Simulation summary

rev-vdW-DF2 run on reaction AlH3(N(CH3)3)* → AlH2(N(CH3)3)* + H* on Mo(110) precovered with 3.6 N(CH3)2 per nm², 1.12 nm² of surface per periodic cell (remark: this method missed its lab check on clean surfaces' barriers; the layer rearranges into a higher form than its reference, and a lower one may exist; it may split as it lands) finished: activation barrier relative to the adsorbed reactant = 0.05 eV
r²SCAN+rVV10 on rescaled r²SCAN geometries run on NbC (Fm-3m), N trapped at a vacancy of C, N next to 6 Nb (remark: not checked against measurements) finished: interstitial N–vacancy binding energy without zero-point correction (positive = attractive) = 4.96 eV, zero-point-corrected vacancy binding energy E_bind of interstitial N (ZPE from r2SCAN, positive when binding is favorable) = 5.02 eV
LDA run on orthorhombic Pca2₁ ZrO₂, (011) film, ε_biax = -2%, homogeneous ferroelectric switching, oxygen-crossing path, Pbcm intermediate structure (remark: the same calculation in r2SCAN+rVV10 missed its lab check; real films switch at far lower fields) finished: E_c (intrinsic, max. path slope, forward) = 14.2 MV/cm, E_c,int from the path's maximum slope, backward direction = 14.2 MV/cm
r²SCAN+rVV10 run on La-doped polar orthorhombic HfO₂ (Pca2₁) with La on 6.25% of cation sites, compensating vacancies on 1.56% of O sites, and the dopants filling adjacent cation planes normal to b in turn, fully relaxed Hf₃₀La₂O₆₃ supercell (remark: not checked against measurements) finished: B_VRH = 207 GPa, arithmetic mean of the Voigt and Reuss shear moduli = 108 GPa
ωB97X-D3(BJ) run on encounter complex for gas-phase conversion of W(CH₃)₆ and AlCl₃ into W(CH₃)₅Cl and Al(CH₃)Cl₂ by ligand exchange, spin singlet finished: separation of the aluminum and carbon atoms between which the reaction forms a bond = 2.23 Å, Al–C Mayer BO (bond made in the reaction) = 0.47
r²SCAN+rVV10//rev-vdW-DF2 run on dissociation of adsorbed Ni(CO)₄ into adsorbed Ni(CO)₃ and CO on Si-terminated NiSi₂(111) with 5.2 preadsorbed I atoms per nm², 1.15 nm² of surface per periodic cell (remark: the same calculation in rev-vdW-DF2 missed its lab check on clean surfaces' barriers; only an estimate, as no saddle converged; it binds differently on the clean surface) finished: ΔE_a,app (covered − clean), with gas-phase reference states = 0.24 eV
r²SCAN run on a-InGaZnO (In:Ga:Zn = 1:1:2), Ga atom (bonded to 4 O at 1.84 to 1.95 Å), quenched sample no. 8, free of defects (remark: such values missed their lab check; a learned potential made the glass) finished: ⁷¹Ga quadrupole coupling constant (C_Q) = -20.7 MHz, EFG tensor asymmetry = 0.37
r²SCAN-D4/SMD//B3LYP-D4 run on Si–N bond rupture upon HF attack on the silicon nitride model compound SiF₃-NHSi(NH₂)₃ in aqueous media, associative pathway, 3 additional explicit waters, etchant concentration 1 mol/L (remark: this method missed its lab check; the change with temperature is unreliable; another path, with a much lower barrier, may be taken instead; ωB97M-V's Si-N barriers are far below those from measured etch rates) finished: per-bond log10 TST rate (rate in s⁻¹) for 1 M etchant at T = 80 °C = 7.4
optB88-vdW//rev-vdW-DF2 run on MoO(OH)Cl₂* dissociation to MoO₂Cl₂* and H* on Mo/Si-terminated t-MoSi₂(110) (remark: this method puts whole depositions too far uphill) finished: energy of reaction with all species adsorbed separately = -0.11 eV
vdW-DF2 run on CoCp2 adsorbed on bare NiSi(010), in the setting Pnma, whose b is the shortest axis, molecularly adsorbed at 0.89 per nm² (remark: the slab relaxes otherwise than in r2SCAN+rVV10; partly dissociated, with a bond stretched by over 18%; the thin slab distorts; the surface is metastable, as it has a lower form; a bond of the surface opens) finished: shortest bond from adsorbate Co to surface Si = 2.33 Å
CCSD(T)//ωB97X-D3(BJ) run on gas-phase ion-pair formation e⁻ + WO2H(OiPr) → W(O)H(OiPr)⁺ + O⁻ + e⁻ (remark: not checked against measurements; some of this molecule's thresholds have a large triples correction) finished: 0 K thermochemical limit for the reaction = 13.63 eV
r²SCAN on HSE06 geometries run on 4H-SiC (P63mc), Mg on Si's site next to interstitial O, 4H polytype, charge -1, spin 1/2, on the quasi-cubic site of Si, about Cs symmetry, nucleus: Mg with 1 O at 1.94 Å and 4 C at 2.05 to 2.34 Å, part of the defect, 2.34 Å from the atom with the most spin finished: e²qQ/h for ²⁵Mg = 19.1 MHz, site spin magnetisation (Voronoi-cell integration) = 0.018 electrons
PBEsol ΔSCF on r²SCAN+rVV10 geometries run on bare Ti(0001), Si atom (in C5H14NSi; bonded to N and 3 C) of reacted SiMe3(NMe2) (split into C5H14NSi (on Ti) and H (on Ti)), coverage 0.84 per nm² (remark: not checked against measurements; other products may be lower) finished: core-level Si 2p3/2 binding-energy shift (relative to Si bonded to N and 3 C in gaseous SiMe3(NMe2), after adding the adsorbate-free surface's work function) = -0.06 eV
HSE06-D3(BJ)//r²SCAN+rVV10 run on otherwise passivated Si(001)-(2×1):H surface, reaction CH3* + H* → CH4(g) (recombinative desorption) at facing atoms of two dimer rows (Si-CH3 and Ge-H), calculated in a cell of 2.36 square nanometers (remark: not checked against measurements) finished: ΔE_rxn (to separated products) = 1.87 eV, energy of reaction to the adsorbed products, without desorption = 1.70 eV, energy cost of releasing the product molecule from the surface into the gas phase = 0.17 eV
r²SCAN run on rutile germanium(IV) oxide (No. 136), Pt_Ge, charge 0, atom: O with 2 Ge at 1.86 to 1.89 Å and 1 Pt at 1.98 Å, 2.0 Å from the defect finished: O Bader charge q (ground state) = -1.14 e, Bader charge difference Δq of O (defective minus pristine crystal) = 0.15 e
PBEsol ΔSCF on r²SCAN+rVV10 geometries run on amorphous InGaZnO4 with 6.9 OH per nm², N atom (in C6H17HfN2O; bonded to 2 C and Hf, and to Ga of the surface) of the adsorbed product of the step O-Hf(NEtMe)3* + H2O → O-Hf(NEtMe)2(OH)* + HNEtMe (earlier: Hf(NEtMe)4 binds at O-H and loses NEtMe as HNEtMe), coverage 0.86 per nm² (remark: not checked against measurements; one small patch, and a learned potential made the glass; the surface is metastable, as it has a lower form; the product may have lower forms) finished: N 1s core-level shift relative to N bonded to 2 C and one Hf in gas-phase Hf(NEtMe)4 = 0.13 eV
GGA-PBEsol run on Q³ α-cristobalite SiO₂(101) surface (4.9 SiOH nm⁻²), band of the Si-O stretch of O bonded to Hf and Si (mixed with the Hf-O stretch of O bonded to Hf and Si; one mode per cell) at the reacting site before the step O-HfCl2(OH)* + H2O → O-HfCl(OH)2* + HCl (earlier: HfCl4 binds at O-H and loses Cl as HCl, then H2O replaces the grafted group's Cl with OH, releasing HCl), cell covering 1.6 square nanometres (remark: such values missed their lab check in r2SCAN+rVV10) finished: harmonic frequency = 977 cm⁻¹
r²SCAN+rVV10 run on clean InAs(001)-β2(2×4), reaction Zn(C2H5)2(g) → ZnC2H5* + C2H5* (dissociative adsorption) at the two atoms of one dimer (bare As and bare As), the dimer is a top one, 2.96 nm² cell (remark: not checked against measurements) finished: adsorption energy of the reactant before it reacts (negative values mean binding) = -0.76 eV, reaction energy with the separated reactants as the zero of energy, to the product = -1.53 eV
ωB97X-D3(BJ) run on transition state for the gas-phase abstraction reaction Nb(CH₃O)₅ + CH₃ → Nb(CH₃O)₄(HCHO) + CH₄, doublet pathway finished: imaginary frequency ν‡ (absolute value) = 1708 cm⁻¹, Hirshfeld fragment charge (first reactant) = 0.03 e, total spin population on the atoms of the first reactant = 0.47
HSE run on rutile tin(IV) oxide (No. 136), Ni_Sn, charge +1, spin 1/2, about C2v symmetry, nucleus: Sn with 6 O at 2.05 to 2.09 Å, 3.63 Å from the atom with the most spin, mean of 2 alike (remark: the isotropic part lacks core polarization) finished: isotropic ¹¹⁹Sn hyperfine coupling constant A_iso = 23.3 MHz, ¹¹⁹Sn dipolar hyperfine coupling T (A∥ = a_iso + 2T) = -0.40 MHz
HSE run on an O vacancy with added H near the interface of Al2O3 on 4H-SiC(0001), 0.8 Å into the amorphous Al2O3 from interface 1, the Si face, (0001), of 4H-SiC against Al2O3 (remark: one site in one model; not checked against measurements) finished: binding energy with respect to atomic H (positive = exothermic binding), q = +1 → +1 = 3.84 eV
HISS run on O vacancy near the SiO₂/Si₀.₇₅Ge₀.₂₅(110) interface, with Si₀.₇₅Ge₀.₂₅ strained to Si, at a depth of 3.4 Å in amorphous SiO₂ from interface 2, 2-fold coordinated by Si (remark: one site in one model; one charge is only metastable; the carrier is trapped on other atoms nearby; its rebonding leaves an atom further out short of a bond; the same calculation in HSE06 missed its lab check) finished: thermodynamic charge transition level ε(+1/0) referenced to the Si₀.₇₅Ge₀.₂₅ valence band maximum = -0.78 eV
harmonic transition-state theory on RPBE//rev-vdW-DF2 run on reaction Ni(CH3C(CH2)CH3)Cl* → NiCl* + CH3C(CH2)CH3* on Al-terminated NiAl(100) (remark: a bond is so stretched that an adsorbate may be little more than its pieces; the barrier may be too low, as DFT didn't follow the whole path) finished: log10(k_f/s⁻¹) at 200 °C = 6.5, log10(k_f/s⁻¹) at 300 °C = 7.7, log10(k_f/s⁻¹) at 400 °C = 8.5
r²SCAN run on yttrium-doped HfO₂ in the polar Pca2_1 phase, Y on 12.5% of cation sites with compensating V_O on 3.12% of O sites, (001) thin film, in-plane biaxial strain 0%, one Hf₂₈Y₄O₆₂ quasirandom supercell, homogeneous ferroelectric switching along the polar/spacer layer-exchange path (remark: the same calculation in r2SCAN+rVV10 missed its lab check; real films switch at far lower fields) finished: E_c (intrinsic, max. path slope, forward) = 9.1 MV/cm, E_c,int from the path's maximum slope, backward direction = 3.6 MV/cm
harmonic transition-state theory on r²SCAN+rVV10//rev-vdW-DF2 run on the reaction Ir(Me-amd)(CO)2* → Ir(Me-amd)(CO)* + CO* on Ir(111) precovered with 15.5 Zn per nm², 1.61 nm² cell, Me-amd: N,N'-dimethylacetamidinate (remark: the same calculation in rev-vdW-DF2 missed its lab check on clean surfaces' barriers; may be too fast, as any rise to the separated fragments isn't counted) finished: log10(k_f/s⁻¹) at 200 °C = 1.6, log10(k_f/s⁻¹) at 300 °C = 3.7, log10(k_f/s⁻¹) at 400 °C = 5.1, log10 of the reaction probability per incident gas molecule at 300 °C = -1.0
ωB97M-V/C-PCM//B3LYP-D4 with no outer waters and a literature proton hydration energy run on one-electron reduction of aqueous [Cu(C₅H₇O₂)₂(H₂O)₂] to [Cu(C₅H₇O₂)₂]⁻ and 2 H₂O, ligand, in any protonation state: acetylacetonate (remark: the same calculation in ωB97M-V/SMD missed its lab check) finished: standard reduction potential on the SHE scale = -0.46 V
LAK on r²SCAN geometries run on a-InGaZnO (In:Ga:Zn = 1:3:2), O atom (bonded to 1 In, 1 Ga and 2 Zn; 3.88 Å from the defect) at interstitial H (charge +1; as a hydroxyl; nearest metals Ga at 2.3 Å, Zn at 2.4 Å, Zn at 2.5 Å, Zn at 2.7 Å and Ga at 2.9 Å) (remark: such values missed their lab check; a learned potential made the glass; includes a lasting rearrangement of the glass) finished: NQCC C_Q for ¹⁷O = -2.75 MHz
rev-vdW-DF2 run on AlCl3 adsorbed on Al-terminated Ni2Al3(10-11) finished: change in zero-point energy upon adsorption = 0.01 eV, total net Bader charge summed over the adsorbate atoms = -1.36 e, ΔΦ (after minus before adsorption) at one adsorbate per 1.21 nm² = 0.83 eV, wavenumber of the stiffest harmonic adsorbate mode = 516 cm⁻¹
r²SCAN with a full core hole run on amorphous In-Ga-Zn oxide (In:Ga:Zn = 1:2:1), O atom (neighbours Ga at 1.88 Å (which has 4 O), Zn at 1.98 Å (4 O), Zn at 2.04 Å (4 O), In at 2.48 Å (6 O)), defect-free, quenched sample 6, 1 eV broadening, energy scale calibrated to ZnO's measured peak (remark: such values missed their lab check; a learned potential made the glass) finished: rising-edge energy at 0.25 Mb in the O K-edge absorption spectrum = 532.33 eV, center of gravity of the O K-edge absorption from 528 to 548 eV = 538.25 eV, O K-edge absorption peak energy (single peak) = 534.7 eV
DD-PBE0 on HSE06 geometries run on β-gallium sesquioxide (No. 12), C_O-Fe_Ga, charge +3, spin 2, on the Ga site with 6 O at a mean 2.00 Å and the O site with 3 Ga at a mean 1.87 Å, about Cs symmetry, nucleus: Ga with 5 O at 1.88 to 2.03 Å, 3.52 Å from the atom with the most spin, mean of 2 alike (remark: the isotropic part lacks core polarization) finished: isotropic hyperfine parameter a(⁶⁹Ga) = 7.33 MHz, ⁶⁹Ga anisotropic hyperfine parameter b (A∥ = a + 2b) = 0.67 MHz
r²SCAN+rVV10//rev-vdW-DF2 run on the reaction CH2CHCH2* + O* → CH2CHCH* + OH* on Pt(111) (remark: not checked against measurements) finished: energy of reaction with all species adsorbed separately = 0.16 eV
HSE06 (partly with r²SCAN force constants) + T-matrix run on carbon (No. 227), F_C, neutral charge state with 1 unpaired electron (remark: not checked against measurements; leaves out scattering by the defect's spin or reorientation; from a small supercell, whose images affect the defect strongly) finished: minimum resonant phonon-scattering frequency, sharp or broad, from the phase shifts δ(ω) = 9.3 THz